Relaxed structures from a DFT study of vanadium (V, which isn't a vacancy) on Si's site next to a vacancy of C in SiC (P63mc); 4H polytype, on the hexagonal site of C and the hexagonal site of Si

They can include metastable forms, forms that only their symmetry keeps from distorting, and reference structures, such as a clean host or a free molecule. Many lattices were held, and may come from another functional. Learned potentials proposed many of the starting structures, and made any amorphous part.

A supercell with the defect (79 C, 79 Si and 1 V atoms, charge +1, net moment 2 μB), relaxed in HSE06:
159
Lattice="-6.1558 10.6622 0 7.6948 -2.6655 -10.0772 -12.3116 -5.3311 0" pbc="T T T"
Si -3.078 -5.323 -10.063
Si -4.609 -2.67 -10.062
Si -1.546 -2.67 -10.061
C -3.078 -5.372 -8.175
C -6.16 -5.333 -8.187
C -7.706 -2.666 -8.187
C 1.551 -2.666 -8.188
C 4.619 -2.667 -8.188
C -4.652 -2.644 -8.174
C -1.502 -2.644 -8.176
C -9.235 0.001 -8.189
C -6.16 0.009 -8.188
C -3.077 0.007 -8.189
C 0.004 0.012 -8.188
C 3.077 0.001 -8.187
C -10.778 2.656 -8.188
C -7.69 2.659 -8.188
C -4.614 2.668 -8.188
C -1.539 2.669 -8.189
C 1.537 2.669 -8.188
C -6.15 5.33 -8.189
C -3.075 5.331 -8.189
C -0.001 5.33 -8.189
Si -4.621 -6.229 -7.572
Si -6.166 -3.552 -7.572
Si 0.008 -3.552 -7.574
Si -7.697 -0.888 -7.563
Si -4.621 -0.882 -7.573
Si -1.533 -0.883 -7.574
Si 1.538 -0.888 -7.564
Si 4.614 -0.89 -7.562
Si -9.235 1.776 -7.563
Si -6.154 1.779 -7.565
Si -3.077 1.781 -7.562
Si 0 1.782 -7.561
Si 3.071 1.777 -7.561
Si -7.692 4.438 -7.574
Si -4.614 4.443 -7.562
Si -1.538 4.443 -7.559
Si 1.538 4.443 -7.559
Si -3.073 7.107 -7.562
Si -0.003 7.104 -7.561
V -3.081 -3.556 -7.303
C -7.699 -6.221 -5.663
C -9.234 -3.556 -5.663
C -6.152 -3.565 -5.667
C -10.775 -0.889 -5.663
C -7.694 -0.889 -5.663
C -4.602 -0.884 -5.669
C -1.554 -0.889 -5.669
C 1.534 -0.89 -5.665
C -12.315 1.781 -5.663
C -9.235 1.778 -5.663
C -6.151 1.781 -5.666
C -3.077 1.781 -5.664
C -0.003 1.774 -5.664
C -4.615 4.443 -5.664
C -1.538 4.445 -5.663
C -10.781 4.453 -5.668
C -7.687 4.455 -5.67
C -6.164 7.097 -5.669
C -3.082 7.106 -5.664
Si -6.17 -5.338 -5.031
Si -10.773 -2.664 -5.036
Si -7.707 -2.659 -5.034
Si -4.687 -2.625 -5.013
Si -1.47 -2.625 -5.016
Si -12.311 0 -5.036
Si -9.238 -0.002 -5.037
Si -6.17 0.005 -5.031
Si -3.076 0.017 -5.031
Si 0.01 0.007 -5.035
Si 3.076 0.001 -5.038
Si -10.774 2.654 -5.033
Si -7.699 2.652 -5.031
Si -4.612 2.67 -5.037
Si -1.537 2.671 -5.036
Si -9.235 5.253 -5.013
Si -6.141 5.326 -5.031
Si -3.074 5.331 -5.037
Si -4.606 8.004 -5.035
Si -1.541 7.996 -5.037
C -4.605 -2.673 -3.157
C -9.234 5.344 -3.157
C -7.708 7.989 -3.158
C -4.619 7.995 -3.151
C -9.236 -5.332 -3.149
C -10.773 -2.666 -3.147
C -7.694 -2.667 -3.149
C -12.311 0 -3.147
C -9.234 0 -3.148
C -6.155 0 -3.149
C -3.078 0.002 -3.149
C -0.002 -0.001 -3.15
C -13.852 2.664 -3.149
C -10.773 2.666 -3.148
C -7.695 2.667 -3.149
C -4.616 2.666 -3.149
C -1.538 2.666 -3.148
C -12.314 5.329 -3.148
C -6.154 5.33 -3.149
C -3.077 5.331 -3.149
Si -10.771 -4.439 -2.515
Si -7.699 -4.444 -2.516
Si -12.31 -1.775 -2.513
Si -9.237 -1.776 -2.513
Si -6.165 -1.772 -2.517
Si -3.077 -1.766 -2.514
Si -13.848 0.887 -2.515
Si -10.773 0.885 -2.512
Si -7.698 0.886 -2.512
Si -4.616 0.893 -2.516
Si -1.537 0.894 -2.516
Si -9.234 3.544 -2.517
Si -15.388 3.554 -2.518
Si -12.315 3.551 -2.516
Si -6.152 3.552 -2.516
Si -3.075 3.555 -2.517
Si -10.782 6.214 -2.514
Si -7.685 6.215 -2.514
Si -4.612 6.218 -2.516
Si -6.146 8.891 -2.519
C -10.772 -4.44 -0.621
C -12.309 -1.776 -0.617
C -9.232 -1.777 -0.618
C -6.151 -1.778 -0.626
C -13.847 0.887 -0.619
C -10.771 0.889 -0.618
C -7.696 0.888 -0.621
C -4.615 0.889 -0.623
C -1.538 0.889 -0.623
C -15.39 3.553 -0.623
C -12.311 3.554 -0.623
C -9.232 3.558 -0.626
C -6.154 3.555 -0.623
C -3.076 3.555 -0.622
C -13.85 6.219 -0.623
C -10.771 6.22 -0.626
C -7.694 6.22 -0.626
C -4.616 6.22 -0.623
C -9.232 8.885 -0.626
C -6.158 8.883 -0.627
Si -7.696 -2.667 -0.003
Si -6.155 0.001 -0.002
Si -3.077 0.001 -0.001
Si 0 0.001 -0.003
Si -13.852 2.663 -0.003
Si -10.774 2.665 -0.003
Si -7.693 2.665 -0.002
Si -4.616 2.666 -0.001
Si -1.539 2.666 -0.002
Si -15.392 5.33 -0.003
Si -12.314 5.33 -0.002
Si -9.234 5.332 -0.001
Si -6.154 5.33 -0.001
Si -3.077 5.331 -0.002
Si -10.771 7.996 -0.001
Si -7.695 7.996 0
Si -4.617 7.995 -0.002
